{"formula": "MgSnSb2", "sg": "I-42d", "case": "119Sn Mössbauer spectrum", "xc": "r²SCAN+rVV10", "isomer shift against CaSnO3 or SnO2 (Sn) [mm/s]": 1.92, "quadrupole splitting (Sn) [mm/s]": -0.05, "field gradient Vzz (Sn) [×10²¹ V/m²]": 0.56, "field gradient's asymmetry (Sn)": 0.00}
{"formula": "orthorhombic Mg2SnO4", "sg": "#55", "case": "119Sn Mössbauer spectrum", "xc": "r2SCAN", "isomer shift against CaSnO3 or SnO2 (Sn) [mm/s]": 0.15, "quadrupole splitting (Sn) [mm/s]": -0.49, "field gradient Vzz (Sn) [×10²¹ V/m²]": 5.46, "field gradient's asymmetry (Sn)": 0.69}
{"formula": "monoclinic In2ThSnTe4", "sg": "#10", "case": "119Sn Mössbauer spectrum", "xc": "r²SCAN+rVV10", "isomer shift against CaSnO3 or SnO2 (Sn) [mm/s]": 3.64, "quadrupole splitting (Sn) [mm/s]": -0.36, "field gradient Vzz (Sn) [×10²¹ V/m²]": 4.36, "field gradient's asymmetry (Sn)": 0.17}
{"formula": "orthorhombic Pt2CuSn", "sg": "#59", "case": "119Sn Mössbauer spectrum", "xc": "r2SCAN", "isomer shift against CaSnO3 or SnO2 (Sn) [mm/s]": 1.17, "quadrupole splitting (Sn) [mm/s]": -0.25, "field gradient Vzz (Sn) [×10²¹ V/m²]": 2.82, "field gradient's asymmetry (Sn)": 0.75}
{"formula": "tetragonal LaNiIrSnP", "sg": "#129", "case": "119Sn Mössbauer spectrum", "xc": "r2SCAN", "isomer shift against CaSnO3 or SnO2 (Sn) [mm/s]": 1.59, "quadrupole splitting (Sn) [mm/s]": 0.18, "field gradient Vzz (Sn) [×10²¹ V/m²]": -2.13, "field gradient's asymmetry (Sn)": 0.00}
{"formula": "orthorhombic InSnF3", "sg": "#63", "case": "119Sn Mössbauer spectrum", "xc": "r²SCAN+rVV10", "isomer shift against CaSnO3 or SnO2 (Sn) [mm/s]": 2.93, "quadrupole splitting (Sn) [mm/s]": 2.07, "field gradient Vzz (Sn) [×10²¹ V/m²]": -25.0, "field gradient's asymmetry (Sn)": 0.06}
{"formula": "monoclinic Sr2MnSnCl8", "sg": "#10", "case": "119Sn Mössbauer spectrum", "xc": "r²SCAN+rVV10", "isomer shift against CaSnO3 or SnO2 (Sn) [mm/s]": 4.37, "quadrupole splitting (Sn) [mm/s]": -0.38, "field gradient Vzz (Sn) [×10²¹ V/m²]": 4.56, "field gradient's asymmetry (Sn)": 0.12}
{"formula": "rhombohedral SrFeSn(PO4)3", "sg": "#148", "case": "119Sn Mössbauer spectrum", "xc": "r2SCAN", "isomer shift against CaSnO3 or SnO2 (Sn) [mm/s]": -0.27, "quadrupole splitting (Sn) [mm/s]": 0.06, "field gradient Vzz (Sn) [×10²¹ V/m²]": -0.68, "field gradient's asymmetry (Sn)": 0.00}
{"formula": "Ag2SnCl4", "sg": "I41/amd", "case": "119Sn Mössbauer spectrum", "xc": "r²SCAN+rVV10", "isomer shift against CaSnO3 or SnO2 (Sn) [mm/s]": 4.35, "quadrupole splitting (Sn) [mm/s]": -0.77, "field gradient Vzz (Sn) [×10²¹ V/m²]": 9.33, "field gradient's asymmetry (Sn)": 0.00}
{"formula": "cubic Ba2CeSnO6", "sg": "#225", "case": "119Sn Mössbauer spectrum", "xc": "r2SCAN", "isomer shift against CaSnO3 or SnO2 (Sn) [mm/s]": 0.16, "quadrupole splitting (Sn) [mm/s]": 0.00}
{"formula": "tetragonal Ag2HgSnS4", "sg": "#121", "case": "119Sn Mössbauer spectrum", "xc": "r²SCAN+rVV10", "isomer shift against CaSnO3 or SnO2 (Sn) [mm/s]": 1.44, "quadrupole splitting (Sn) [mm/s]": 0.02, "field gradient Vzz (Sn) [×10²¹ V/m²]": -0.27, "field gradient's asymmetry (Sn)": 0.00}
{"formula": "tetragonal Ba5SnI4", "sg": "#87", "case": "119Sn Mössbauer spectrum", "xc": "r²SCAN+rVV10", "isomer shift against CaSnO3 or SnO2 (Sn) [mm/s]": 1.99, "quadrupole splitting (Sn) [mm/s]": -0.42, "field gradient Vzz (Sn) [×10²¹ V/m²]": 5.08, "field gradient's asymmetry (Sn)": 0.00}
{"formula": "Tl2Sc2SnS6", "sg": "C2/m", "case": "119Sn Mössbauer spectrum", "xc": "r²SCAN+rVV10", "isomer shift against CaSnO3 or SnO2 (Sn) [mm/s]": 1.07, "quadrupole splitting (Sn) [mm/s]": 0.19, "field gradient Vzz (Sn) [×10²¹ V/m²]": -2.24, "field gradient's asymmetry (Sn)": 0.34}
{"formula": "tetragonal YGaSn", "sg": "#109", "case": "119Sn Mössbauer spectrum", "xc": "r2SCAN", "isomer shift against CaSnO3 or SnO2 (Sn) [mm/s]": 1.73, "quadrupole splitting (Sn) [mm/s]": -0.71, "field gradient Vzz (Sn) [×10²¹ V/m²]": 7.71, "field gradient's asymmetry (Sn)": 0.86}
{"formula": "tetragonal Ti5TaSn2", "sg": "#115", "case": "119Sn Mössbauer spectrum", "xc": "r2SCAN", "isomer shift against CaSnO3 or SnO2 (Sn) [mm/s]": 1.46, "quadrupole splitting (Sn) [mm/s]": -0.08, "field gradient Vzz (Sn) [×10²¹ V/m²]": 0.87, "field gradient's asymmetry (Sn)": 0.72}
{"formula": "orthorhombic Mg3PdSn", "sg": "#51", "case": "119Sn Mössbauer spectrum", "xc": "r2SCAN", "isomer shift against CaSnO3 or SnO2 (Sn) [mm/s]": 2.29, "quadrupole splitting (Sn) [mm/s]": -0.80, "field gradient Vzz (Sn) [×10²¹ V/m²]": 9.57, "field gradient's asymmetry (Sn)": 0.15}
{"formula": "tetragonal FeCo2SnN", "sg": "#123", "case": "119Sn Mössbauer spectrum", "xc": "r2SCAN", "isomer shift against CaSnO3 or SnO2 (Sn) [mm/s]": 1.41, "quadrupole splitting (Sn) [mm/s]": -0.19, "field gradient Vzz (Sn) [×10²¹ V/m²]": 2.32, "field gradient's asymmetry (Sn)": 0.00}
{"formula": "orthorhombic Ti3Pd4Sn", "sg": "#51", "case": "119Sn Mössbauer spectrum", "xc": "r2SCAN", "isomer shift against CaSnO3 or SnO2 (Sn) [mm/s]": 1.41, "quadrupole splitting (Sn) [mm/s]": -0.76, "field gradient Vzz (Sn) [×10²¹ V/m²]": 8.47, "field gradient's asymmetry (Sn)": 0.70}
{"formula": "orthorhombic Tl2InSnBr5", "sg": "#36", "case": "119Sn Mössbauer spectrum", "xc": "r²SCAN+rVV10", "isomer shift against CaSnO3 or SnO2 (Sn) [mm/s]": 4.19, "quadrupole splitting (Sn) [mm/s]": 0.18, "field gradient Vzz (Sn) [×10²¹ V/m²]": -2.15, "field gradient's asymmetry (Sn)": 0.25}
{"formula": "orthorhombic Y2In5Sn", "sg": "#55", "case": "119Sn Mössbauer spectrum", "xc": "r2SCAN", "isomer shift against CaSnO3 or SnO2 (Sn) [mm/s]": 2.30, "quadrupole splitting (Sn) [mm/s]": -1.76, "field gradient Vzz (Sn) [×10²¹ V/m²]": 21.2, "field gradient's asymmetry (Sn)": 0.11}
{"formula": "hexagonal YV6Sn2Ge4", "sg": "#191", "case": "119Sn Mössbauer spectrum", "xc": "r2SCAN", "isomer shift against CaSnO3 or SnO2 (Sn) [mm/s]": 1.74, "quadrupole splitting (Sn) [mm/s]": -0.37, "field gradient Vzz (Sn) [×10²¹ V/m²]": 4.48, "field gradient's asymmetry (Sn)": 0.00}
{"formula": "monoclinic Ca2Pd2Sn", "sg": "#15", "case": "119Sn Mössbauer spectrum", "xc": "r2SCAN", "isomer shift against CaSnO3 or SnO2 (Sn) [mm/s]": 1.76, "quadrupole splitting (Sn) [mm/s]": 0.30, "field gradient Vzz (Sn) [×10²¹ V/m²]": -3.61, "field gradient's asymmetry (Sn)": 0.29}
{"formula": "tetragonal LaRh2GaSn", "sg": "#129", "case": "119Sn Mössbauer spectrum", "xc": "r2SCAN", "isomer shift against CaSnO3 or SnO2 (Sn) [mm/s]": 1.68, "quadrupole splitting (Sn) [mm/s]": 0.40, "field gradient Vzz (Sn) [×10²¹ V/m²]": -4.78, "field gradient's asymmetry (Sn)": 0.00}
{"formula": "trigonal CdSnGeBr6", "sg": "#163", "case": "119Sn Mössbauer spectrum", "xc": "r²SCAN+rVV10", "isomer shift against CaSnO3 or SnO2 (Sn) [mm/s]": 4.18, "quadrupole splitting (Sn) [mm/s]": -0.03, "field gradient Vzz (Sn) [×10²¹ V/m²]": 0.38, "field gradient's asymmetry (Sn)": 0.00}